Computed values

According to the learned potential PET-MAD, at its own relaxed structure and not DFT's, AgLu2AuTe4 (P2_1, #4) has a ML-potential energy of formation for structures optimised with the same potential of -0.968 eV per atom and an energy relative to competing phases from a machine-learning potential at its own optimized geometries of 46 meV per atom.